Within r²SCAN, an O atom (bonded to 2 Ga; 3.61 Å from the defect) at interstitial H (charge -1; as H on metal; nearest metals Zn at 1.6 Å, Ga at 1.8 Å, Ga at 2.9 Å, Zn at 3.1 Å and Zn at 3.2 Å) in amorphous gallium-zinc oxide (2:1 Ga:Zn) (remark: not checked against measurements; a learned potential made the glass; usually not the lowest form at this charge; without the cell's charged background, about 0.2 eV higher per unit of positive charge; with the core hole its sign may differ) is found to have an initial-state O 1s binding-energy shift (relative to its element's mean in the defect-free film) of -0.69 eV and an initial-state O 1s binding-energy shift (relative to the same atom without the defect) of 0.06 eV. A Zn atom (bonded to 5 O; to 4 O without the defect; 3.73 Å from the defect) at an O vacancy with one H 2.9 Å away (charge -1; as H on metal; the missing O was bonded to 3 Ga; the metals nearest to the vacant site are Ga at 1.5 Å, Ga at 1.6 Å, Ga at 2.1 Å, Ga at 3.1 Å and Ga at 3.5 Å) in amorphous Ga-Zn oxide (Ga:Zn = 5:1) was studied in HSE06 on r2SCAN geometries (remark: such values missed their lab check; a learned potential made the glass; metals trap two of the electrons), where its quadrupole coupling C_Q of ⁶⁷Zn equals 12.3 MHz. Within r2SCAN molecular dynamics, a recoiling N atom in GaN [P63mc] (hexagonal wurtzite lattice, struck atom bound to 4 gallium atoms, cell of 192 atoms at 0 K, knocked in the [0.11 0.08 -0.19 -1] direction, 10° from heading straight for a bonded atom, initial line of flight missing the gallium atom 1.9 Å ahead by 0.3 Å) is found to have a greatest kinetic energy of any other atom (after a recoil of 11.9 eV) of 3.9 eV, a greatest kinetic energy of any other atom (after a recoil of 14.3 eV) of 4.9 eV, a greatest kinetic energy of any other atom (after a recoil of 17.2 eV) of 6.0 eV, a greatest kinetic energy of any other atom (after a recoil of 20.6 eV) of 7.4 eV, a greatest kinetic energy of any other atom (after a recoil of 24.8 eV) of 9.1 eV and a greatest kinetic energy of any other atom (after a recoil of 29.7 eV) of 11.2 eV. The etch step (*Si)(*SiH)2Si• + SF4(g) → (*Si)(*SiH)2SiF + SF3(g) (the dangling bond taking F from SF4) on (110) surface of silicon with every outermost atom terminated by a single hydrogen atom (supercell cross-section 1.25 nm²) was studied in HSE06-D3(BJ)//r2SCAN+rVV10 (remark: a structure isn't fully relaxed; its k-points omit Γ, so the gap may be too wide), where its theoretical gap of the thin slab with its surface states (after the step, with any gaseous product gone) equals 2.51 eV, its highest occupied level of the slab (after the step, with any gaseous product gone, relative to vacuum) equals -5.69 eV and its lowest unoccupied level of the slab (after the step, with any gaseous product gone, relative to vacuum) equals -3.18 eV. gaseous WO2I (name: iododioxotungsten) was studied in binary-encounter-Bethe (BEB) theory on G0W0 levels//ωB97X-D3(BJ) (remark: not checked against measurements), where its total electron-impact ionization cross section at 70 eV equals 12.5 Å², its total electron-impact ionization cross section at 100 eV equals 12.1 Å², its total electron-impact ionization cross section at 200 eV equals 9.71 Å², its total electron-impact ionization cross section at 500 eV equals 5.77 Å² and its total electron-impact ionization cross section at 1000 eV equals 3.52 Å². An O atom (bonded to 3 In and 1 Ga; 2.91 Å from the defect) at an O vacancy holding two H (charge 0; as two H on metals; the missing O was bonded to 3 In and 1 Ga; nearest metals Ga at 2.1 Å, In at 2.2 Å, In at 2.2 Å, In at 2.3 Å and In at 3.6 Å) in amorphous In-Ga oxide (In:Ga = 3:1) was studied in r²SCAN (remark: such values missed their lab check; a learned potential made the glass), where its quadrupole coupling C_Q of ¹⁷O equals 1.44 MHz and its field-gradient asymmetry η equals 0.33. Within r2SCAN molecular dynamics, the recoil ejection of O from the surface of fluorinated bixbyite Y2O3(111), 3.1 bridge-bonded F per nm² (O atom 0.55 Å below the topmost atom, with 3 O-Y bonds to the surface, 10.79 eV recoil along the outward surface normal, 1.94 nm² cell, 0 K, single trajectory) is found to have a force pulling the O back (at 4.78 fs) of 2.98 eV/Å, a force pulling the O back (at 9.93 fs) of 4.66 eV/Å, a force pulling the O back (at 14.83 fs) of 4.64 eV/Å, a force pulling the O back (at 21.88 fs) of 2.62 eV/Å, a force pulling the O back (at 30.25 fs) of 1.31 eV/Å and a force pulling the O back (at 38.07 fs) of 1.06 eV/Å. iodine transfer from adsorbed SiClI to the Si-terminated HfSi(210) surface (b < c < a setting) to form adsorbed SiCl was studied in rev-vdW-DF2 (remark: not checked against measurements), where its reaction energy (each species adsorbed separately) equals -0.13 eV. Within r²SCAN, an Ca atom inserted into amorphous Ga2O3 (q = +2, average of the lowest-energy sites of the cells) (remark: a learned potential made the glass) is found to have a Bader charge of Ca of 1.63 e and a net spin moment of 0.0 μB. aqueous ClO⁻ oxidation of the corner Si(OH)-Si bond on an H-terminated Si10 cage representing Si(111) (3 additional explicit water molecules, 1 M etchant, stepwise oxidation, alternative to the lowest pathway found) was studied in PBE0-D3(BJ)/SMD//B3LYP-D4 (remark: this method missed its lab check; only the oxidant's O transfer was searched, and its Cl transfer may be much faster), where its Gibbs energy barrier at 25 °C (largest rise from the reactants or any minimum reached first) equals 45.9 kJ/mol. Within r2SCAN+rVV10, the reaction NH2* + H2O2 → OOH* + NH3 (surface group's replacement) on amorphous Si3N4 with 4.3 NH2 and 4.3 NH per nm² (1.16 nm² cell) (remark: its edge-sharing tetrahedra may be unusually reactive; one patch of a glass that a learned potential made) is found to have a highest occupied level of the slab (after the step, with any gaseous product gone, relative to vacuum) of -4.89 eV, a lowest unoccupied level of the slab (after the step, with any gaseous product gone, relative to vacuum) of -0.99 eV and a change in the cell's outward dipole (after the step, with any gaseous product gone, from the surface before the step) of -0.26 e Å. An In atom (bonded to 6 O; 2.66 Å from the defect) at interstitial H (charge +1; as a hydroxyl; nearest metals In at 2.6 Å, Zn at 2.6 Å, In at 2.6 Å, In at 2.7 Å and In at 3.2 Å) in amorphous indium-zinc oxide (1:1 In:Zn) was studied in LAK on r2SCAN geometries (remark: such values missed their lab check, which had only other elements; a learned potential made the glass), where its quadrupole coupling C_Q of ¹¹⁵In equals -156 MHz. the reaction SiH4* + Br* → SiH3* + HBr* on Si-terminated tetragonal MoSi2(112) precovered with 6.5 Br per nm² (cell cross-section 1.24 nm^2) was studied in RPBE//rev-vdW-DF2 (remark: the layer has a lower arrangement that the search missed; the surface itself rearranges; the layer rearranges into a higher form than its reference, and a lower one may exist), where its energy of the transition state less that on the clean surface, both relative to the gas equals 2.20 eV. the gas-phase ion-pair formation e⁻ + LaEt2(OH) → LaEt2⁺ + OH⁻ + e⁻ was studied in PBE0-D3(BJ)//ωB97X-D3(BJ) (remark: not checked against measurements), where its thermochemical threshold energy at 0 K equals 8.23 eV. The reaction O-H* + WF6 → O-WF5* + HF (first ligand exchange) on 4H-SiC(0001), with one OH on each top Si atom (0.98 nm² cell) was studied in rev-vdW-DF2//r2SCAN+rVV10 (remark: r2SCAN+rVV10 missed its lab check on barriers; a lower path may exist; on the hexagonally stacked one of this polytype's two terraces), where its activation barrier (from the adsorbed state) equals 0.96 eV, its transition-state energy (relative to the separated reactants) equals 0.75 eV, its reverse barrier (from the adsorbed state) equals 0.77 eV and its overall barrier (largest rise from any state to a later one, desorption included) equals 0.96 eV. Vacancy-mediated Pd diffusion in Ni2Si [Pnma] (at a Ni lattice site with a paired Ni vacancy, cell axes ordered b < a < c) was studied in PBEsol on r2SCAN geometries (remark: not checked against measurements; activation energies built on it missed their lab check), where its migration barrier (along [010]) equals 1.37 eV, its upper bound on the migration barrier (within the (100) plane) equals 1.37 eV, its upper bound on the migration barrier (in all three dimensions) equals 1.63 eV and its top of the highest hop in which the guest moves (above the lowest guest-vacancy pair) equals 0.92 eV. Within r2SCAN on HSE06 geometries, the Ga(In)–Ga(In) pair in bixbyite In2O3 (charge +1, spin 1/2, on the In site with 6 O at a mean 2.18 Å and the In site with 6 O at a mean 2.19 Å, about C1 symmetry, nucleus: O with 1 Ga at 2.08 Å and 2 In at 2.19 to 2.31 Å, with the most spin) (remark: in a test radical the isotropic part was over 25% off the all-electron value) is found to have an isotropic ¹⁷O hyperfine coupling a of -91.3 MHz and an axial ¹⁷O hyperfine coupling b (A∥ = a + 2b) of -111 MHz. HCHO* dissociation to CH2* + O* on CH2CHCH2/Rh(111) with 3.0 CH2CHCH2 species/nm² (cell cross-section 1.01 nm^2) was studied in harmonic transition-state theory on r2SCAN+rVV10//rev-vdW-DF2 (remark: the same calculation in rev-vdW-DF2 missed its lab check on clean surfaces' barriers; the slab's lower magnetic state isn't used), where its log10 of the forward rate constant in s⁻¹ (200 °C) equals 1.5, its log10 of the forward rate constant in s⁻¹ (300 °C) equals 3.5, its log10 of the forward rate constant in s⁻¹ (400 °C) equals 5.0 and its log10 of the backward rate constant in s⁻¹ (300 °C, per site at unit coverages) equals -0.2. Within r²SCAN, the Al(Hf)–N(O) pair in ferroelectric orthorhombic HfO2 (charge +3, at a 3-fold site of O, C1 symmetry, atom: the defect's Al, with 4 O, 1 N and 2 Hf as neighbours) is found to have a single-atom (Einstein) wavenumber (stiffest axis, with all other atoms held) of 567 cm-1, a single-atom (Einstein) wavenumber (middle axis, with all other atoms held) of 476 cm-1 and a single-atom (Einstein) wavenumber (softest axis, with all other atoms held) of 374 cm-1. Within HSE06 on r2SCAN+rVV10 geometries, Hf0.5Zr0.5O2:Ti (Pca2₁, Ti on 12.5% of cation sites) (ε = 0% (biaxial), (001) film, Hf14Zr14Ti4O64 SQS supercell, uniform P reversal along the tetragonal-mediated path) (remark: the tetragonal structure is distorted) is found to have a theoretical band gap (at the transition state) of 4.75 eV. solid Mn(C12H28NP2S2)2 (C12H28NP2S2 has SMILES CC(C)P(=S)(N=P([S-])(C(C)C)C(C)C)C(C)C) (molecular crystal, SG P-1, 2 f.u./primitive cell) was studied in r2SCAN-D4//rev-vdW-DF2 (remark: the same calculation in rev-vdW-DF2 missed its lab check on differences between like compounds), where its static sublimation energy (no vibrations) equals 185.9 kJ/mol, its sublimation enthalpy at 298 K (estimated as the static energy minus 2RT) equals 180.9 kJ/mol and its D4 dispersion part of the static sublimation energy equals 129.8 kJ/mol. CH2CNCCH2* → CH2CNCCH* + H* on Co/Si-terminated CoSi2(110) was studied in harmonic transition-state theory on r2SCAN+rVV10//rev-vdW-DF2 (remark: the same calculation in rev-vdW-DF2 missed its lab check on barriers), where its log10 of the forward rate constant in s⁻¹ (200 °C) equals 5.0, its log10 of the forward rate constant in s⁻¹ (300 °C) equals 6.3, its log10 of the forward rate constant in s⁻¹ (400 °C) equals 7.3 and its log10 of the backward rate constant in s⁻¹ (300 °C, per site at unit coverages) equals 8.9. Within ωB97M-V/SMD//B3LYP-D4, the aqueous oxidation of the Si-Si bond of SiH(NH2)2-SiH3 (a cluster model of silicon-rich nitride) by H2O2 (3 further explicit waters, etchant at 1 mol/L, multistep oxidation) (remark: this method missed its lab check) is found to have an electronic energy of the reactant complex relative to the separated reactants of -40.0 kJ/mol, an electronic energy of the intermediate relative to the separated reactants (adduct) of -76.9 kJ/mol, an electronic energy of the second transition state relative to the separated reactants (Si-O forms, Si-Si breaks, O-O breaks and H transfer) of -38.7 kJ/mol and an electronic energy of the product complex relative to the separated reactants of -629.3 kJ/mol. Within r²SCAN, an In atom (bonded to 6 O; 3.24 Å from the defect) at interstitial H (charge +1; as a hydroxyl; nearest metals Zn at 2.5 Å, Zn at 2.5 Å, Zn at 2.6 Å, In at 2.7 Å and In at 3.2 Å) in amorphous In-Ga-Zn oxide (In:Ga:Zn = 2:1:3) (remark: not checked against measurements; a learned potential made the glass; includes a lasting rearrangement of the glass; without the cell's charged background, about 0.2 eV higher per unit of positive charge; with the core hole its sign may differ) is found to have an initial-state In 1s binding-energy shift (relative to its element's mean in the defect-free film) of -0.47 eV and an initial-state In 1s binding-energy shift (relative to the same atom without the defect) of -0.11 eV.